With PBEsol on HSE06 geometries, we obtain for the complex formed by a N vacancy defect and O-site F in sinoite (Si<sub>2</sub>N<sub>2</sub>O) (charge -1, spin 1/2, about C1 symmetry, nucleus: Si with 1 O at 1.63 Å and 3 N at 1.72 to 1.73 Å, 2.99 Å from the atom with the most spin) (remark: the isotropic part lacks core polarization) an isotropic ²⁹Si hyperfine coupling a of -34.6 MHz and an axial ²⁹Si hyperfine coupling b (A∥ = a + 2b) of -1.93 MHz.